With harmonic transition-state theory on r²SCAN+rVV10//rev-vdW-DF2, we obtain for the reaction Cu(hfac)2* → Cu(CF3C(O)CC(CF3)O)(hfac)* + H* on Al-terminated θ-CuAl2(001) precovered with 3.8 CH3 per nm² (1.83 nm² cell, hfac: hexafluoroacetylacetonate) (remark: the same calculation in rev-vdW-DF2 missed its lab check on clean surfaces' barriers; the surface itself rearranges; it may split as it lands; the search may have missed a lower arrangement of the layer; may be too fast, as any rise to the separated fragments isn't counted) a log10 k_fwd (s⁻¹) at 200 °C of -13.2, a log10 k_fwd (s⁻¹) at 300 °C of -8.6 and a log10 k_fwd (s⁻¹) at 400 °C of -5.3.
With harmonic transition-state theory on rev-vdW-DF2, we obtain for the CH2C(O)O* + O* → CHC(O)O* + OH* step on the (321) surface of Mo (remark: this method missed its lab check on barriers) a 200 °C forward rate constant per site at unit coverages, log10(k/s⁻¹) of 0.7, a 300 °C forward rate constant per site at unit coverages, log10(k/s⁻¹) of 2.9, a 400 °C forward rate constant per site at unit coverages, log10(k/s⁻¹) of 4.4 and a log10 of the reverse reaction rate per site in s⁻¹ at unit coverages and 300 °C of 5.5.
With harmonic transition-state theory on RPBE//rev-vdW-DF2, we obtain for the HCOOH* + Cl* → HCOO* + HCl* step on the (211) surface of Rh (remark: freeing the products takes more than this barrier; a reactant or product has no intact minimum) a 200 °C forward rate constant per site at unit coverages, log10(k/s⁻¹) of 2.9, a 300 °C forward rate constant per site at unit coverages, log10(k/s⁻¹) of 4.6 and a 400 °C forward rate constant per site at unit coverages, log10(k/s⁻¹) of 5.8.
With harmonic transition-state theory on rev-vdW-DF2, we obtain for the reaction CH2N* → HCN* + H* on Si-terminated C49-TiSi2(021) (axes a < c < b) (remark: this method missed its lab check on barriers) a log10 k_fwd (s⁻¹) at 200 °C of 5.4, a log10 k_fwd (s⁻¹) at 300 °C of 6.7, a log10 k_fwd (s⁻¹) at 400 °C of 7.7 and a log10 of the reverse reaction rate per site in s⁻¹ at unit coverages and 300 °C of 7.5.
Calculations on CH3Br* → CH3* + Br* on the Si-terminated tetragonal WSi2(112) surface with harmonic transition-state theory on rev-vdW-DF2 (remark: this method missed its lab check on barriers) yield a log10 k_fwd (s⁻¹) at 200 °C of 7.2, a log10 k_fwd (s⁻¹) at 300 °C of 8.0, a log10 k_fwd (s⁻¹) at 400 °C of 8.6, a log10 of the reverse reaction rate per site in s⁻¹ at unit coverages and 300 °C of -12.0 and a log10 of the reactive sticking probability at 300 °C of -3.2.
Calculations on the reaction H2* → 2 H* on Si-terminated CoSi2(111) precovered with 8.1 Cl per nm² (simulation cell of 1.12 nm² in the surface plane) with harmonic transition-state theory on rev-vdW-DF2 (remark: this method missed its lab check on clean surfaces' barriers; the surface itself rearranges; DFT didn't follow the whole path) yield a log10 k_fwd (s⁻¹) at 200 °C of -0.7, a log10 k_fwd (s⁻¹) at 300 °C of 1.2, a log10 k_fwd (s⁻¹) at 400 °C of 2.6, a log10 of the reverse reaction rate per site in s⁻¹ at unit coverages and 300 °C of 1.3 and a common logarithm of the reaction probability per surface collision from the gas phase at 300 °C, layer blocking not included of -10.5.
With harmonic transition-state theory on RPBE//rev-vdW-DF2, we obtain for the dissociation of adsorbed CH3CHC(C)O into adsorbed CH2CHC(C)O and H on Ru(10-15) a log10 k_fwd (s⁻¹) at 200 °C of 7.1, a log10 k_fwd (s⁻¹) at 300 °C of 8.1, a log10 k_fwd (s⁻¹) at 400 °C of 8.8 and a log10 of the reverse reaction rate per site in s⁻¹ at unit coverages and 300 °C of 6.6.
With harmonic transition-state theory on optB88-vdW//rev-vdW-DF2, we obtain for the surface reaction MoCl5* + SiH3* ⟶ MoCl4* + SiH3Cl* on the Si-terminated tetragonal MoSi2(112) slab (remark: the same calculation in rev-vdW-DF2 missed its lab check on barriers; only an estimate, as no saddle converged; further bonds break past the saddle) a 200 °C forward rate constant per site at unit coverages, log10(k/s⁻¹) of -4.6, a 300 °C forward rate constant per site at unit coverages, log10(k/s⁻¹) of -1.6, a 400 °C forward rate constant per site at unit coverages, log10(k/s⁻¹) of 0.5 and a log10 of the reverse reaction rate per site in s⁻¹ at unit coverages and 300 °C of 2.3.
With harmonic transition-state theory on optB88-vdW//rev-vdW-DF2, we obtain for *CH2CHC → *CHCHC + *H on the Ni/Si-terminated NiSi(111) facet (remark: the same calculation in rev-vdW-DF2 missed its lab check on barriers) a log10 k_fwd (s⁻¹) at 200 °C of 2.7, a log10 k_fwd (s⁻¹) at 300 °C of 4.5, a log10 k_fwd (s⁻¹) at 400 °C of 5.9 and a log10 of the reverse reaction rate per site in s⁻¹ at unit coverages and 300 °C of 1.5.
With harmonic transition-state theory on RPBE//rev-vdW-DF2, we obtain for the reaction CCHCHCHCC* → CCHCHCHC* + C* on Ir(211) a log10 k_fwd (s⁻¹) at 200 °C of 8.9, a log10 k_fwd (s⁻¹) at 300 °C of 9.8, a log10 k_fwd (s⁻¹) at 400 °C of 10.5 and a log10 of the reverse reaction rate per site in s⁻¹ at unit coverages and 300 °C of 8.2.
With harmonic transition-state theory on rev-vdW-DF2, we obtain for the reaction SiClF* → SiF* + Cl* on Si-terminated NiSi2(111) (remark: this method missed its lab check on barriers) a log10 k_fwd (s⁻¹) at 200 °C of 9.9, a log10 k_fwd (s⁻¹) at 300 °C of 10.4, a log10 k_fwd (s⁻¹) at 400 °C of 10.7 and a log10 of the reverse reaction rate per site in s⁻¹ at unit coverages and 300 °C of 9.1.
Calculations on the reaction CoCp2* + H* → Co(Cp)* + CpH* on Co/Si-terminated CoSi(100) with harmonic transition-state theory on RPBE//rev-vdW-DF2 (remark: the path may rise further; only an estimate, as no saddle converged) yield a 200 °C forward rate constant per site at unit coverages, log10(k/s⁻¹) of -5.5, a 300 °C forward rate constant per site at unit coverages, log10(k/s⁻¹) of -2.2, a 400 °C forward rate constant per site at unit coverages, log10(k/s⁻¹) of 0.1 and a log10 of the reverse reaction rate per site in s⁻¹ at unit coverages and 300 °C of -11.1.
With harmonic transition-state theory on optB88-vdW//rev-vdW-DF2, we obtain for surface decomposition of AlH(CH3)2F* to AlH(CH3)2* + F* on the Al termination of Al3Ti(110) (remark: the same calculation in rev-vdW-DF2 missed its lab check on barriers) a log10 k_fwd (s⁻¹) at 200 °C of 7.0, a log10 k_fwd (s⁻¹) at 300 °C of 7.9, a log10 k_fwd (s⁻¹) at 400 °C of 8.5 and a log10 of the reverse reaction rate per site in s⁻¹ at unit coverages and 300 °C of 12.7.
With harmonic transition-state theory on optB88-vdW//rev-vdW-DF2, we obtain for the elementary step AlH(CH3)2Cl* + Rh(CO)2* → Al(CH3)2Cl* + RhH(CO)2* on Al/Rh-terminated RhAl(110) (remark: the same calculation in rev-vdW-DF2 missed its lab check on barriers; a bond is so stretched that an adsorbate may be little more than its pieces; the saddle has no imaginary mode on a rigid slab; the barrier may be far too high, as the path may not begin at the reactant's lowest pose) a 200 °C forward rate constant per site at unit coverages, log10(k/s⁻¹) of 3.3, a 300 °C forward rate constant per site at unit coverages, log10(k/s⁻¹) of 4.9 and a 400 °C forward rate constant per site at unit coverages, log10(k/s⁻¹) of 6.0.
Calculations on the dissociation of adsorbed CF3C(O)2CHC(O)CF2O into adsorbed CF3C(O)2CHC(O)CFO and F on Cu(111) with harmonic transition-state theory on r²SCAN+rVV10//rev-vdW-DF2 (remark: the same calculation in rev-vdW-DF2 missed its lab check on barriers; the saddle is mainly another motion than the bond's breaking) yield a log10 k_fwd (s⁻¹) at 200 °C of 9.6, a log10 k_fwd (s⁻¹) at 300 °C of 10.1, a log10 k_fwd (s⁻¹) at 400 °C of 10.5 and a log10 of the reverse reaction rate per site in s⁻¹ at unit coverages and 300 °C of 3.3.
Calculations on the formation of Mo(NH3)* and F* from Mo(NH3)F* on the Mo/N-terminated β-Mo2N(001) slab with harmonic transition-state theory on RPBE//rev-vdW-DF2 yield a log10 k_fwd (s⁻¹) at 200 °C of 6.8, a log10 k_fwd (s⁻¹) at 300 °C of 7.8 and a log10 k_fwd (s⁻¹) at 400 °C of 8.4.